Calculated properties

A-La2O3, O–Hf defect pair (O_i–Hf_La), charge +1, on the O site with 6 La at 2.73 Å, atom: O with 1 O at 1.47 Å, 1 Hf at 2.24 Å and 3 La at 2.50 to 3.11 Å, part of the defect by r²SCAN => ground-state q_Bader(O) -0.76 e
clean β-Ga2O3(010) surface, O atom (in OH; bonded to H, and to 2 Ga of the surface) of the adsorbed product of the step H2O → OH* + H* (H2O dissociates at a bond to H), areal coverage of 0.73 per square nanometer by r2SCAN on r2SCAN+rVV10 geometries (remark: the surface is metastable, as it has a lower form; the product may have lower forms) => ground-state partial charge on O from Bader analysis -1.27 e, Bader charge on core-ionised O, counting the hole's positive charge -0.80 e, screening electrons gained by the adsorbate with the core hole (Bader count, which overstates charge transfer) 0.36
SiO2(101) (α-cristobalite, single SiOH: 4.9 nm⁻²), O atom (in C4H13N2O3Si; bonded to O and C) of the adsorbed product of the step O-SiH(NMe2)2* + O3 → O-SiH(NMe2)(NMeCH2-OOOH)* (earlier: SiH(NMe2)3 binds at O-H and loses NMe2 as HNMe2), areal coverage of 0.61 per square nanometer by r2SCAN on r2SCAN+rVV10 geometries (remark: the product may have lower forms) => ground-state partial charge on O from Bader analysis -0.55 e
hydroxylated (111)-oriented slab of bixbyite Y2O3 with 3.1 bridged OH groups per nm², surface O atom (bonded to H and 3 Y; 0.7 Å below the adsorbate-free surface's top heavy atom) beside reacted acetylacetone (enol) (split into C5H7O2 (on Y) and H (on O)), areal coverage of 0.52 per square nanometer by r2SCAN on r2SCAN+rVV10 geometries (remark: other products may be lower) => ground-state partial charge on O from Bader analysis -1.41 e, Bader charge on core-ionised O, counting the hole's positive charge -0.90 e